SrHo2S4 (Pnma): theory against experiment

### Density
| source | value | notes |
|---|---|---|
| experiment | 5.37 g/cm³ | CaFe2O4 type, X-ray density |
| r²SCAN | 5.34 g/cm³ | calculated |